DFT results

- a Si vacancy with added 2 H near the interface of SiO2 on Si(001) (model 3), 3.4 Å into the Si from interface 1: HSE (remark: one site in one model; includes a wider rearrangement of the stack; not checked against measurements) binding energy (positive if bound) relative to 2 separate atoms of interstitial H 8.3 Å into the Si (Fermi level at the CBM of Si) 3.75 eV